| formula | symmetry | system | method | theoretical smallest direct gap [eV] | median energy of the optical transitions [eV] |
|---|---|---|---|---|---|
| Zn3S2Se | P63mc | at 2 GPa | HSE06 | 2.898 | 7.297 |